Compound  Space group  Functional  Remark  Result
SrDy3Si4  P2_1/m, monoclinic  r2SCAN+rVV10  4f levels left out  calculated bandgap 0.00 eV
NaCu3O4  Pm-3n, cubic  r2SCAN+U+rVV10  -  ΔHf -0.93 eV/atom
Cs5RbPtTe2  Pnma, orthorhombic  DD-r2SCANH with spin-orbit coupling  -  DD-r2SCANH minimum direct gap minus fundamental gap 0.02 eV
(NH4)2C2O4·H2O  Pba2  r2SCAN+rVV10  -  mean atomic volume 8.0 Å³/atom